formula, space group, case, method, remark, result
trigonal magnesium cadmium zinc sulfide (MgCd2ZnS4), P3m1, -, PET-OMat-S (machine-learned potential), -, volume 23.9 Å³ per atom
B1 YBi, -, -, DFT (PBEsol), -, volume 30.3 Å³ per atom
tetragonal scandium gallium nitride (Sc2GaN3), I4/mmm, -1.2% uniaxial strain along [001], DFT (PBEsol), -, lowest zone-center optical phonon frequency (negative if imaginary) 16.23 1/cm
monoclinic Co-Pt-Pd-Ni compound Co2Pt2PdNi, C2/m, -, DFT (PBE), -, enthalpy of formation -0.05 eV per atom
orthorhombic titanium niobium oxide (TiNbO4), Cmmm, -0.75% uniaxial strain along [100], PET-MAD-S 1.6 (machine-learned potential), -, E_strain 0.881 meV/atom; stress along the uniaxial loading direction (positive for tension) -3.349 GPa
BiSbSeTe2, -, "sheet, +3% uniaxial strain along a shortest lattice vector", DFT (PBEsol), -, calculated VBM–CBM gap 0.54 eV
hexagonal Mo-Sn compound MoSn2, P6222, -, DFT-LDA, doubtful: it includes the strain energy of another functional's geometry, enthalpy of formation 0.10 eV per atom
trigonal Ti-Ag-Al compound TiAgAl, P3m1, -, DFT (PBEsol), -, calculated VBM–CBM gap 0.00 eV
trigonal In3GaTe2Se2, P3m1, -, PBE+D3(BJ), -, lowest zone-center optical phonon frequency (negative if imaginary) 17.04 1/cm
HfSiO, P4/nmm, -, PBE+D3(BJ), -, volumetric mass density 9.645 g/cm^3; mean nearest-neighbour distance 2.218 Å; unit cell dimension a 3.267 Å; c-axis length 7.179 Å; average of the 4 shortest interatomic distances from the O site 2.333 Å
trigonal scandium indium nitride (ScInN2), P3m1, -0.75% biaxial strain in the (0001) plane, DFT (PBEsol), -, E_strain 1.173 meV/atom; average in-plane stress (σxx + σyy)/2 (tensile > 0) -1.617 GPa
rhombohedral lanthanum lutetium aluminum oxide (LaLuAl2O6), R3, +1% biaxial strain in the (0001) plane, CHGNet 0.3.0 (machine-learned potential), -, volume 10.9 Å³ per atom